A carbon–carbon defect pair (C_O–C_Si) in alpha-quartz silica [P3221] (charge +2, C1 symmetry, local vibrational mode: the 3rd highest of 4) was studied in r2SCAN (remark: its lab check passed, but had no case like this), where its isotope shift of the harmonic wavenumber (¹³C in place of ¹²C at both of the defect's C) equals -29.9 cm-1. Si on Hf's site next to interstitial H in monoclinic HfO2 [P21/c] (charge -1, C1 symmetry, local vibrational mode: the 3rd highest of 6) was studied in r2SCAN (remark: its lab check passed, but had no case like this), where its isotope shift of the harmonic wavenumber (³⁰Si in place of ²⁸Si at the defect's Si) equals -2.6 cm-1. A carbon–tin defect pair (C_Si–Sn_Si) in diamond cubic silicon (charge 0, C3v symmetry, local vibrational mode: the 2nd highest of 2) was studied in r2SCAN, where its isotope shift of the harmonic wavenumber (¹³C in place of ¹²C at the defect's C) equals -16.1 cm-1. Within r2SCAN, a silicon–nitrogen defect pair (Si_Ga–N_i) in α-gallium nitride (charge 0, Cs symmetry, local vibrational mode: the 10th highest of 11, in a phonon gap) (remark: its lab check passed, but had no case like this) is found to have an isotope shift of the harmonic wavenumber (¹⁵N in place of ¹⁴N at the defect's N) of -1.1 cm-1 and an isotope shift of the harmonic wavenumber (³⁰Si in place of ²⁸Si at the defect's Si) of -6.0 cm-1. Within r2SCAN, a carbon–magnesium defect pair (C_O–Mg_Hf) in ordered Hf0.5Zr0.5O2 [Pc] (polar orthorhombic phase, Hf and Zr in alternate (001) planes, charge +2, at a 3-fold site of O, C1 symmetry, local vibrational mode: the 2nd highest of 3, mainly a stretch of O-C) (remark: its lab check passed, but had no case like this) is found to have an isotope shift of the harmonic wavenumber (¹³C in place of ¹²C at the defect's C) of -30.3 cm-1 and an isotope shift of the harmonic wavenumber (¹⁸O in place of ¹⁶O at an O 1.32 Å from the defect's C) of -19.7 cm-1. Within r2SCAN, a titanium–hydrogen defect pair (Ti_Si–H_i) in β-silicon nitride (charge 0, Cs symmetry, local vibrational mode: the 2nd highest of 3, a bend or wag of H across its bond to N) (remark: may lie within the host's longitudinal optical band) is found to have an isotope shift of the harmonic wavenumber (¹⁵N in place of ¹⁴N at an N 1.03 Å from the defect's H) of -5.1 cm-1. A defect pair of vanadium on the silicon site and hydrogen at an interstitial site in 4H-silicon carbide (4H polytype, charge 0, Cs symmetry, local vibrational mode: the 2nd highest of 3, a bend or wag of H across its bond to C) was studied in r2SCAN, where its isotope shift of the harmonic wavenumber (D in place of the defect's H) equals -321.6 cm-1, its harmonic H/D wavenumber ratio (D in place of the defect's H) equals 1.321 and its isotope shift of the harmonic wavenumber (¹³C in place of ¹²C at a C 1.11 Å from the defect's H) equals -4.5 cm-1. Interstitial H next to interstitial O in monoclinic ZrO2 [P21/c] (charge -1, C1 symmetry, local vibrational mode: the 2nd highest of 3, a bend or wag of H across its bond to O) was studied in r2SCAN, where its isotope shift of the harmonic wavenumber (¹⁸O in place of ¹⁶O at the defect's O) equals -1.7 cm-1. Within r2SCAN, carbon at an interstitial site (C_i) in sapphire (alumina) (charge 0, C1 symmetry, local vibrational mode: the highest of 2, mainly a stretch of O-C) (remark: its lab check passed, but had no case like this) is found to have an isotope shift of the harmonic wavenumber (¹³C in place of ¹²C at the defect's C) of -29.3 cm-1 and an isotope shift of the harmonic wavenumber (¹⁸O in place of ¹⁶O at an O 1.31 Å from the defect's C) of -34.1 cm-1. Within r2SCAN, a boron–hydrogen defect pair (B_Ge–H_i) in diamond-cubic germanium [Fd-3m] (at the measured lattice, charge 0, C3v symmetry, local vibrational mode: the 2nd highest of 4, 2-fold degenerate) is found to have an isotope shift of the harmonic wavenumber (D in place of the defect's H) of -5.7 cm-1, a harmonic H/D wavenumber ratio (D in place of the defect's H) of 1.010 and an isotope shift of the harmonic wavenumber (¹⁰B in place of ¹¹B at the defect's B) of 24.5 cm-1. Within r2SCAN, a hydrogen–oxygen defect pair (H_i–O_i) in monoclinic gallium oxide (charge +1, at a 3-fold site of O, C1 symmetry, local vibrational mode: the 2nd highest of 4, a bend or wag of H across its bond to O) is found to have an isotope shift of the harmonic wavenumber (D in place of the defect's H) of -354.7 cm-1 and a harmonic H/D wavenumber ratio (D in place of the defect's H) of 1.383. Within r2SCAN, a silicon–vacancy defect pair (Si_Ga–V_In) in IGZO [P2/m] (Ga and Zn ordered in rows, charge -2, C1 symmetry, local vibrational mode: the 2nd highest of 4, mainly a stretch of O-Si) (remark: its lab check passed, but had no case like this) is found to have an isotope shift of the harmonic wavenumber (³⁰Si in place of ²⁸Si at the defect's Si) of -11.2 cm-1 and an isotope shift of the harmonic wavenumber (¹⁸O in place of ¹⁶O at an O 1.64 Å from the defect's Si) of -25.0 cm-1. A boron–hydrogen defect pair (B_Mg–H_i) in rock-salt magnesium oxide (charge +2, Cs symmetry, local vibrational mode: the 4th highest of 7, a bend or wag of H across its bond to O) was studied in r2SCAN, where its isotope shift of the harmonic wavenumber (¹⁰B in place of ¹¹B at the defect's B) equals 2.5 cm-1. A nitrogen–vacancy defect pair (N_O–V_O) in disilicon dinitride oxide [Cmc21] (charge -1, Cs symmetry, local vibrational mode: the highest of 2, an asymmetric Si-N-Si stretch) was studied in r2SCAN (remark: its lab check passed, but had no case like this; the structure may be metastable in r2SCAN), where its isotope shift of the harmonic wavenumber (¹⁵N in place of ¹⁴N at the defect's N) equals -32.5 cm-1. Within r2SCAN, a carbon–hydrogen defect pair (C_P–H_i) in zinc-blende indium phosphide [F-43m] (charge 0, C3v symmetry, local vibrational mode: the 2nd highest of 4, a bend or wag of H across its bond to C, 2-fold degenerate) is found to have an isotope shift of the harmonic wavenumber (¹³C in place of ¹²C at the defect's C) of -5.7 cm-1. Within r2SCAN, silicon on the yttrium site (Si_Y) in cubic yttrium oxide (charge -1, C1 symmetry, local vibrational mode: the 3rd highest of 3) (remark: its lab check passed, but had no case like this) is found to have an isotope shift of the harmonic wavenumber (³⁰Si in place of ²⁸Si at the defect's Si) of -4.8 cm-1.